Computed values

Task: estimate the HSE06 ΔSCF on r2SCAN+rVV10 geometries result for a Si atom (in Cl5Si2; bonded to 3 Cl and Si) of the adsorbed product of the step O-H* + Si2Cl6 → O-Si(SiCl3)Cl2* + HCl (SiCl3 = trichlorosilyl) on Si0.5Ge0.5(100) with Si–OH and Ge–H on every dimer, alternating sides along the dimer row (θ = 0.82 nm⁻²) (remark: its lab check passed, but had no case like this; one random arrangement of the alloy; the product may have lower forms).
Answer: Si 2p3/2 core ionization energy (relative to the vacuum level of the surface with no adsorbate, calibrated using one experimental peak) 107.88 eV and binding energy offset of the silicon 2p3/2 photoemission peak from the substrate's own peak 4.14 eV

Task: estimate the HSE06 hybrid DFT result for Si-site P complexed with H in the vicinity of the Si(001)–Si4O5N2 interface (Si side of interface 1, d = 7.7 Å) (remark: one site in one model; its depth differs with its charge; this method missed its lab check).
Answer: E_t − E_v (+2/0), Si 0.25 eV